First-principles data

a substitutional nitrogen impurity (N_O) in amorphous InGaZnO4 prepared by melt quenching at 3 K/ps (oxygen site, original nearest neighbors: Ga 1.82 Å, Zn 1.91 Å, In 2.07 Å) was studied in DD-PBE0 (remark: a learned potential made the glass; not checked against measurements, and a related check on crystals missed; one site in one model), where its (-1/+1) level's depth below the conduction band minimum equals 1.03 eV and its (-1/+1) level relative to the valence band maximum equals 2.48 eV.
The reaction O-Hf(NEtMe)3* + NH3 → O-Hf(NH2)(NEtMe)2* + HNEtMe (co-reactant's ligand exchange; following O-H* + Hf(NEtMe)4 → O-Hf(NEtMe)3* + HNEtMe; the grafted Hf is bonded to one O and one OH of the surface) on α-cristobalite SiO2(101) terminated by 4.9 non-geminal single silanol groups per nm² (in-plane supercell area 1.63 nm²) was studied in RPBE//r2SCAN+rVV10 (remark: not checked against measurements; includes a rearrangement after desorption; other bonds change too), where its product desorption energy equals -2.09 eV.